crystal	symmetry	system	experiment	theory	remark	result
hexagonal Laves phase ZrV₂	-	(10-10)-oriented surface, 13.4 Å slab	-	GGA-PBEsol	-	surface energy σ 2.17 J/m²
ZnGeN₂ (zinc germanium nitride)	R3m, No. 160	neutral vacancy on the N sublattice (next to 3 Ge and 1 Zn), 28-atom supercell, elemental reference states	-	optB88-vdW	doubtful: it includes the strain energy of another functional's geometry	energy of formation 2.33 eV
Co₂GaGe	Fm-3m, No. 225	neutral vacancy on the Ge sublattice, supercell size: 32 atoms	-	BEEF-vdW	doubtful	total spin moment per cell 7.272 μ_B
VMoMn4	F-43m	Ti substituting for Mn, 1 in 16	-	HSE06 hybrid DFT	-	density of states N(E) averaged over approximately E_F ± 0.4 eV 0.767 states/eV per atom
Ga2S3	I41md	Co substituting for Ga, 1 in 16	-	GGA-PBEsol	-	calculated HOMO-LUMO energy gap ΔE_HL 0.515 eV
Mg₂Sn₂GeO₈	C2/m, No. 12	(100)-oriented surface, 10.0 Å slab	-	HISS	-	calculated smallest direct gap 5.480 eV
wurtzite gallium(III) phosphide	P6₃mc, No. 186	(11-20)-oriented surface, 7.7 Å slab	GaP (F-43m): ionisation energy = 6 eV (approximate)	HSE06@PBE	-	ionization energy 5.97 eV
AuAg₃	C2/m, No. 12	(010)-oriented surface, 4.3 Å slab	-	GGA-PBEsol	-	calculated band-gap energy 0.00 eV
ordered Sr₀.₅Ca₀.₅Ga₂	F-43m, No. 216	neutral Sr-on-Ca antisite, supercell size: 48 atoms	-	r2SCAN meta-GGA	doubtful	density of states N(E) averaged over approximately E_F ± 0.4 eV 0.498 states/eV per atom
AuGa5Te8	P-42m	-	-	GGA-PBEsol	-	unit-cell edge length a 5.896 Å; c 12.05 Å
HfW₂RuO₈	Cmm2, No. 35	-	-	MGGAC	-	density of states N(E) averaged over approximately E_F ± 0.4 eV 0.324 states/eV per atom
CaMgN₁₂	F222, No. 22	-	-	r2SCAN meta-GGA	-	density ρ 2.284 g/cm3; average nearest-neighbor distance 1.353 Å; unit-cell edge length a 5.770 Å; b 10.67 Å; c 10.98 Å; average bond length from Ca to its 8 closest atoms 2.545 Å
MgNb2O6	P21/c	neutral O vacancy (site 3 of 3), 36-atom cell, from the pure elements	-	TM	doubtful: it includes the strain energy of another functional's geometry	energy of formation 6.36 eV
CuAgV₂O₆	Immm, No. 71	-	-	r2SCAN meta-GGA	-	density ρ 6.248 g/cm3; average nearest-neighbor distance 1.956 Å; unit-cell edge length a 7.268 Å; b 7.346 Å; c 7.353 Å; average bond length from Cu to its 4 closest atoms 1.995 Å
Sc5CuZn4	P4/mmm	-	-	GGA-PBEsol	-	lowest zone-center optical phonon frequency (negative if imaginary) 66.36 cm-1
Ir₂CoZn	I-4m2, No. 119	-	-	GGA-PBEsol	-	average volume per atom 12.8 A^3/atom